First-principles data

When interstitial titanium in 1T-HfS₂ (with the pure elements as reservoirs) is calculated with r2SCAN+rVV10 with HSE06 band edges (remark: a lower state may be missing; not checked against measurements), the formation energy with Fermi level in mid gap is -2.42 eV and the most stable charge with Fermi level in mid gap is 2 e.
When interstitial iron in rhombohedral perovskite LaAlO₃ (with the pure elements as reservoirs) is calculated with rev-vdW-DF2 with HSE06 band edges (remark: a lower state may be missing; not checked against measurements), the formation energy with Fermi level in mid gap is 4.98 eV and the most stable charge with Fermi level in mid gap is 1 e.